Computed values

harmonic transition-state theory on optB88-vdW//rev-vdW-DF2 run on adsorbate reaction HBr* + O* ⟶ OH* + Br* on the (111) surface of molybdenum (remark: the same calculation in rev-vdW-DF2 missed its lab check on barriers) finished: log₁₀(k1/s⁻¹), forward step, per site with θ = 1 for each adsorbed reactant, T = 200 °C = 12.2, log₁₀(k1/s⁻¹), forward step, per site with θ = 1 for each adsorbed reactant, T = 300 °C = 12.3, log₁₀(k1/s⁻¹), forward step, per site with θ = 1 for each adsorbed reactant, T = 400 °C = 12.3, log10 of the site-normalized backward rate constant in s⁻¹ at unit coverages, 300 °C = -3.3